DFT results

We ran r2SCAN meta-GGA on ZrZn5 (space group Cmmm) and found that its Zr 4d PDOS at E_F (states/eV/Zr atom) is 1.21 and its Zn 3d PDOS at E_F (states/eV/Zn atom) is 0.011. When BiScSe (space group P4/nmm, no. 129) is calculated with r²SCAN+rVV10, the Bi 6s PDOS at E_F (states/eV/Bi atom) is 0.031, the Bi 6p PDOS at E_F (states/eV/Bi atom) is 0.32, the Sc 3d PDOS at E_F (states/eV/Sc atom) is 0.90 and the Se 4p PDOS at E_F (states/eV/Se atom) is 0.074. When Y8Au3Te4Se (space group R-3m) is calculated with r²SCAN+rVV10, the Y 4d PDOS at E_F (states/eV/Y atom) is 1.01, the Au 5d PDOS at E_F (states/eV/Au atom) is 0.062, the Te 5s PDOS at E_F (states/eV/Te atom) is 0.010, the Te 5p PDOS at E_F (states/eV/Te atom) is 0.11 and the Se 4p PDOS at E_F (states/eV/Se atom) is 0.072. We ran r2SCAN meta-GGA on La3Ga2Si2 (space group C2/m) and found that its La 5d PDOS at E_F (states/eV/La atom) is 0.67, its La 4f PDOS at E_F (states/eV/La atom) is 0.055, its Ga 4s PDOS at E_F (states/eV/Ga atom) is 0.015, its Ga 4p PDOS at E_F (states/eV/Ga atom) is 0.13 and its Si 3p PDOS at E_F (states/eV/Si atom) is 0.14. We ran r2SCAN meta-GGA on ScAuZn (space group Immm) and found that its Sc 3d PDOS at E_F (states/eV/Sc atom) is 0.70, its Au 5d PDOS at E_F (states/eV/Au atom) is 0.052 and its Zn 3d PDOS at E_F (states/eV/Zn atom) is 0.007. We ran r2SCAN meta-GGA on ScTiGe (space group I4/mmm, no. 139) and found that its Sc 3d PDOS at E_F (states/eV/Sc atom) is 0.68, its Ti 3d PDOS at E_F (states/eV/Ti atom) is 0.67, its Ge 4s PDOS at E_F (states/eV/Ge atom) is 0.004 and its Ge 4p PDOS at E_F (states/eV/Ge atom) is 0.10. When Ba3PBr2 (space group Fddd, no. 70) is calculated with r²SCAN+rVV10, the Ba 5d PDOS at E_F (states/eV/Ba atom) is 0.66, the P 3p PDOS at E_F (states/eV/P atom) is 0.043 and the Br 4p PDOS at E_F (states/eV/Br atom) is 0.025. We ran r2SCAN meta-GGA on Ca3Au2As (space group P-3m1, no. 164) and found that its Ca 3d PDOS at E_F (states/eV/Ca atom) is 0.40, its Au 5d PDOS at E_F (states/eV/Au atom) is 0.028, its As 4s PDOS at E_F (states/eV/As atom) is 0.039 and its As 4p PDOS at E_F (states/eV/As atom) is 0.13. We ran r2SCAN meta-GGA on V6RhAs (space group Pm-3, no. 200) and found that its V 3d PDOS at E_F (states/eV/V atom) is 1.38, its Rh 4d PDOS at E_F (states/eV/Rh atom) is 0.58, its As 4s PDOS at E_F (states/eV/As atom) is 0.027 and its As 4p PDOS at E_F (states/eV/As atom) is 0.19. When GdAuSn (space group P63mc) is calculated with r2SCAN meta-GGA, the Gd 5d PDOS at E_F (states/eV/Gd atom) is 0.21, the Gd 4f PDOS at E_F (states/eV/Gd atom) is 0.015, the Au 5d PDOS at E_F (states/eV/Au atom) is 0.029, the Sn 5s PDOS at E_F (states/eV/Sn atom) is 0.003 and the Sn 5p PDOS at E_F (states/eV/Sn atom) is 0.074. We ran r2SCAN meta-GGA on CrFe2Ru (space group P4/mmm) and found that its Cr 3d PDOS at E_F (states/eV/Cr atom) is 0.76, its Fe 3d PDOS at E_F (states/eV/Fe atom) is 0.95 and its Ru 4d PDOS at E_F (states/eV/Ru atom) is 0.77. We ran r2SCAN meta-GGA on MnAu4In (space group P4/mmm, no. 123) and found that its Mn 3d PDOS at E_F (states/eV/Mn atom) is 0.20, its Au 5d PDOS at E_F (states/eV/Au atom) is 0.060, its In 5s PDOS at E_F (states/eV/In atom) is 0.19 and its In 5p PDOS at E_F (states/eV/In atom) is 0.24. When CoPd2 (space group C2/m, no. 12) is calculated with r2SCAN meta-GGA, the Co 3d PDOS at E_F (states/eV/Co atom) is 0.91 and the Pd 4d PDOS at E_F (states/eV/Pd atom) is 0.45. We ran r2SCAN meta-GGA on Ti2CoGa3 (space group P63/mmc, no. 194) and found that its Ti 3d PDOS at E_F (states/eV/Ti atom) is 0.65, its Co 3d PDOS at E_F (states/eV/Co atom) is 0.57, its Ga 4s PDOS at E_F (states/eV/Ga atom) is 0.014 and its Ga 4p PDOS at E_F (states/eV/Ga atom) is 0.11. When ScZrNiRu (space group F-43m, no. 216) is calculated with r2SCAN meta-GGA, the Sc 3d PDOS at E_F (states/eV/Sc atom) is 0.40, the Zr 4d PDOS at E_F (states/eV/Zr atom) is 0.66, the Ni 3d PDOS at E_F (states/eV/Ni atom) is 0.56 and the Ru 4d PDOS at E_F (states/eV/Ru atom) is 0.35. When Y2CuGe (space group P21/m, no. 11) is calculated with r2SCAN meta-GGA, the Y 4d PDOS at E_F (states/eV/Y atom) is 0.75, the Cu 3d PDOS at E_F (states/eV/Cu atom) is 0.072, the Ge 4s PDOS at E_F (states/eV/Ge atom) is 0.010 and the Ge 4p PDOS at E_F (states/eV/Ge atom) is 0.13.